Calculations on a (10-14)-oriented ZnMnTi2O6 surface (#146) with r2SCAN meta-GGA yield a surface energy σ of 1.0 J m⁻².
With r2SCAN meta-GGA, we obtain for a (20-25)-oriented Ca2Al3Ge surface (#166) a surface energy σ of 0.9 J m⁻².
With r2SCAN meta-GGA, we obtain for a (11-23)-oriented Zn3Al2SeS5 surface (#146) a surface energy σ of 0.6 J m⁻².
With r2SCAN meta-GGA, we obtain for a (111)-oriented HfRu3B surface (#221) a surface energy σ of 2.8 J m⁻².
With r2SCAN meta-GGA, we obtain for the (130) surface of ZrRhCu (Cmcm) a surface energy σ of 1.7 J m⁻².
Calculations on a (100)-oriented Sc2BiTe surface (#57) with r2SCAN meta-GGA yield a surface energy σ of 0.8 J m⁻².
Calculations on the (10-10) surface of CoAs (P63/mmc) with r2SCAN+rVV10 yield a surface energy σ of 1.5 J m⁻².
With DFT (PBEsol), we obtain for a (100)-oriented SrCu4Sn2 surface (#140) a surface energy σ of 1.0 J m⁻².